DFT results

gaseous Rh(allyl)(CO)⁺, doublet, cation of: (allyl)(carbonyl)rhodium by ωB97X-D3(BJ) → shortest centre–ligand Rh–C bond distance 2.000 Å, longest Rh–C distance from the central atom to a ligand 2.223 Å, C-Rh-allyl angle 136 degrees
gaseous Rh(cod)⁺, singlet, cation of: (1,5-cyclooctadiene)rhodium by ωB97X-D3(BJ) → shortest centre–ligand Rh–C bond distance 2.061 Å, longest Rh–C distance from the central atom to a ligand 2.079 Å
gaseous RhCp(CO)(py)⁻, doublet, anion of: carbonyl(cyclopentadienyl)(pyridine)rhodium by ωB97X-D3(BJ) → shortest centre–ligand Rh–C bond distance 1.803 Å, longest Rh–C distance from the central atom to a ligand 2.334 Å, rhodium–nitrogen distance 2.051 Å, ∠C–Rh–Cp 142 °, bond angle ∠(C–Rh–N) 90 °, θ(Cp-Rh-N) 128 °
gaseous Rh(EtCp)⁻, quartet, anion of: (ethylcyclopentadienyl)rhodium by ωB97X-D3(BJ) → shortest centre–ligand Rh–C bond distance 2.315 Å, longest Rh–C distance from the central atom to a ligand 2.331 Å